Calculated properties

Calculations on the (110) facet of orthorhombic TiRuSi (Ima2) (terminated by half a layer of Ru, with Ti beneath) with r2SCAN meta-GGA yield an isotropic surface stress f (tensile positive) of -0.8 N/m.
With r2SCAN meta-GGA, we obtain for the (010) facet of orthorhombic cobalt ditelluride (Pnnm) (Te-terminated, with Co beneath) an isotropic surface stress f (tensile positive) of 1.4 N/m.
Calculations on the (10-14) surface of SrZrP2 (R-3m) (ending in P over SrZr) with r2SCAN meta-GGA yield an isotropic surface stress f (tensile positive) of 1.1 N/m.
Calculations on the (001) facet of tetragonal ordered Mg₀.₂₅Cd₀.₂₅Zn₀.₅Se (I-42m) (terminated by half a layer of Zn, with 2 Se beneath) with r2SCAN+rVV10 yield an isotropic surface stress f (tensile positive) of -0.2 N/m.
Calculations on the (11-2) surface of La6P3SeS2 (C2/m) (ending in La6P3SeS2 over La6P3SeS2) with r2SCAN+rVV10 yield an isotropic surface stress f (tensile positive) of 1.1 N/m.
With r2SCAN meta-GGA, we obtain for the (11-20) facet of hexagonal Zr₅NiSb₃ (P6₃/mcm) (Zr-terminated, with 2 Sb beneath) an isotropic surface stress f (tensile positive) of 1.0 N/m.
Calculations on the (301) surface of NiPt8 (I4/mmm) (ending in NiPt8 over NiPt8) with r2SCAN meta-GGA yield an isotropic surface stress f (tensile positive) of 4.8 N/m.
Calculations on the (0001) surface of BaPtAsO6 (P312) (ending in half a plane of Ba over 3 O) with r2SCAN meta-GGA yield an isotropic surface stress f (tensile positive) of -0.5 N/m.
Calculations on the (211) surface of WAl12 (Im-3) (ending in half a plane of Al over Al) with r2SCAN meta-GGA yield an isotropic surface stress f (tensile positive) of 0.6 N/m.
With r2SCAN+rVV10, we obtain for the (100) facet of tetragonal RbGdTe₄ (P4/nbm) (terminated by 2 Te, with RbGd beneath) an isotropic surface stress f (tensile positive) of 0.7 N/m.
Calculations on the (001) surface of Sr6Bi3O2 (I4/mmm) (ending in Sr over Bi) with r2SCAN+rVV10 yield an isotropic surface stress f (tensile positive) of 0.4 N/m.
Calculations on the (001) facet of orthorhombic PrCuGe₂ (Cmcm) (PrCuGe₂-terminated, with PrCuGe₂ beneath) with r2SCAN meta-GGA yield an isotropic surface stress f (tensile positive) of 1.6 N/m.
Calculations on the (10-10) facet of hexagonal BaAuAs (P6₃/mmc) (terminated by half a layer of Ba, with AuAs beneath) with r2SCAN+rVV10 yield an isotropic surface stress f (tensile positive) of -0.8 N/m.
With r2SCAN meta-GGA, we obtain for the (01-12) facet of rhombohedral Ca₄ZnSn₂ (R-3m) (terminated by half a layer of Zn, with 2 Ca beneath) an isotropic surface stress f (tensile positive) of 0.8 N/m.
With r2SCAN meta-GGA, we obtain for the (001) facet of ε1-tricopper germanide (Pmmn) (CuGe-terminated, with 2 Cu beneath) an isotropic surface stress f (tensile positive) of 2.0 N/m.
Calculations on the (10-10) facet of hexagonal K₃Mo₂Br₉ (P6₃/m) (terminated by half a layer of KBr, with Br beneath) with r2SCAN+U+rVV10 yield an isotropic surface stress f (tensile positive) of -0.1 N/m.